When AlMn3Sc2 [#166] is calculated with DFT (PBEsol), the formation energy is -0.24 eV/atom.
When Hf4Cu4Ge2Si2BiSb3 [Fmm2] is calculated with r2SCAN meta-GGA, the formation energy is -0.27 eV/atom.
When CdPb4S2Te3 [#8] is calculated with r2SCAN meta-GGA, the formation energy is -0.52 eV/atom.
We ran r2SCAN meta-GGA on Hg4MgCa3As4 [#1] and found that its formation energy is -0.64 eV/atom.
When AgSrBaB2S6 [#8] is calculated with TM, the formation energy is -1.07 eV/atom.
When a sheet of Hf3V2S10 [C2/m] (1 layer) is calculated with rVV10, the formation energy is -1.28 eV/atom.
When Sc3CuAg2Se6 [P-31m] is calculated with r2SCAN meta-GGA, the formation energy is -1.25 eV/atom.
When Ba6Na2PN [#164] is calculated with DFT (PBEsol), the formation energy is -0.40 eV/atom.
We ran HSE06 hybrid DFT on Al4GaInSb4As2 [#8] and found that its formation energy is -0.33 eV/atom.
We ran PET-MAD-S 1.6 (machine-learned potential) on In9Rb2Cs [#119] and found that its formation energy is -0.26 eV/atom.
We ran r2SCAN meta-GGA on AgPd2V [#123] and found that its formation energy is -0.17 eV/atom.
We ran DFT (PBEsol) on PdIrCa3Sr2 [#2] and found that its formation energy is -0.32 eV/atom.
When Hg4CdSSe4 [#119] is calculated with DFT-LDA (remark: doubtful: it includes the strain energy of another functional's geometry), the formation energy is -0.27 eV/atom.
When Sc4CNO2 [#139] is calculated with vdW-DF-C09 (remark: doubtful: it includes the strain energy of another functional's geometry), the formation energy is -2.59 eV/atom.
When lead(II,IV) oxide [#55] is calculated with DFT (PBEsol), the formation energy is -1.08 eV/atom. Measurements on Pb3O4 (P42/mbc) find a formation enthalpy of -718 kJ/mol (298 K).
When Zr2Hf2C2SO [#10] is calculated with OFR2 (remark: doubtful: it includes the strain energy of another functional's geometry), the formation energy is -1.66 eV/atom.
When chromium monogermanide [#191] is calculated with HSE06 hybrid DFT (remark: doubtful: it includes the strain energy of another functional's geometry), the formation energy is 0.48 eV/atom.
When KFr3BrCl3 [#38] is calculated with DFT (PBEsol), the formation energy is -1.88 eV/atom.
When SnRb2Br5Cl [#107] is calculated with PET-OMat-S+D3(BJ) (machine-learned potential), the formation energy is -1.56 eV/atom.
When TiPdAu2 [Pmmn] is calculated with rev-vdW-DF2 (remark: doubtful: it includes the strain energy of another functional's geometry), the formation energy is -0.48 eV/atom.
When an atomically thin sheet of cobalt(II) fluorosulfate [#147] (1 monolayer) is calculated with r2SCAN meta-GGA (remark: doubtful: it includes the strain energy of another functional's geometry), the formation energy is -1.56 eV/atom.
When Re2Mo3S10 [#8] is calculated with PET-MAD-S 1.6 (machine-learned potential) (remark: doubtful: it includes the strain energy of another functional's geometry), the formation energy is -0.76 eV/atom.
When SnPbSe2 [#65] is calculated with DFT (PBEsol), the formation energy is -0.49 eV/atom.
We ran DFT (PBEsol) on Nb3Ti3C2 [#25] and found that its formation energy is -0.40 eV/atom.
When Ag2TlAsS4 [I222] is calculated with r2SCAN meta-GGA, the formation energy is -0.25 eV/atom.
We ran PET-OMat-S (machine-learned potential) on Zr2ScIr6Co3 [C2/m] and found that its formation energy is -0.52 eV/atom.
When Ta2GaC [R3m] is calculated with r2SCAN meta-GGA, the formation energy is -0.59 eV/atom.
When AuSc4Se3 [#13] is calculated with HSE06 hybrid DFT (remark: doubtful: it includes the strain energy of another functional's geometry), the formation energy is -1.50 eV/atom.
We ran HSE06 hybrid DFT on Fe2Sc4Si3Ge [Cm] (remark: doubtful: it includes the strain energy of another functional's geometry) and found that its formation energy is -0.48 eV/atom.
We ran DFT (PBEsol) on ordered Hf3Te0.75S0.25 [#1] and found that its formation energy is -0.47 eV/atom.
When Ag4SiSe4 [Cm] is calculated with HSE06 hybrid DFT (remark: doubtful: it includes the strain energy of another functional's geometry), the formation energy is -0.24 eV/atom.
When SnZn4Sc3Si [#174] is calculated with MS2 (remark: doubtful: it includes the strain energy of another functional's geometry), the formation energy is -0.51 eV/atom.